Calculated properties

V2Se (C2/m), (100) surface, ending in Se over V
functional: r2SCAN
outward relaxation of surface Se atoms relative to the slab center: 0.07 Å

hexagonal Ba$_{3}$C$_{3}$CoN$_{3}$(11-20) (#176), outermost layer N, subsurface Ba, CN and Ba
functional: r2SCAN
outward relaxation of surface N atoms relative to the slab center: 0.00 Å